Computed values

When CuInSeS [I2_12_12_1, no. 24] is calculated with r2SCAN, the electron effective mass m* is 0.07 m₀.
When rubidium lanthanum zinc bromide (RbLaZnBr6) [P-31c, no. 163] is calculated with r2SCAN+rVV10, the electron effective mass m* is 1.70 m₀.
We ran r2SCAN+U+rVV10 on magnesium vanadium chloride (Mg2VCl6) [C2/m, no. 12] and found that its electron effective mass m* is 6.10 m₀.
When Rb2PdTe3O12 [R-3m] is calculated with r2SCAN, the electron effective mass m* is 1.40 m₀.
We ran r2SCAN+U on NiV(BO3)2 [P-1] and found that its electron effective mass m* is 16.00 m₀.
When titanite-type CaAlSiO4F is calculated with r2SCAN, the electron effective mass m* is 0.50 m₀.
When VO(AsO4) [Pna21] is calculated with r2SCAN, the electron effective mass m* is 5.20 m₀.
When Sr3IO6 [R-3, no. 148] is calculated with r2SCAN, the electron effective mass m* is 1.30 m₀.
When Cm(IO3)3 [P21/c] is calculated with r2SCAN, the electron effective mass m* is 4.30 m₀.
When calcium aluminum sulfide (CaAl2S4) [Pnma, no. 62] is calculated with r2SCAN, the electron effective mass m* is 0.94 m₀.
We ran r2SCAN+rVV10 on Sr2Sb2O2Te3 [C2/m, no. 12] and found that its electron effective mass m* is 0.32 m₀.
When C10H13ClN4O [Cc, no. 9] is calculated with r2SCAN+rVV10, the electron effective mass m* is 11.00 m₀.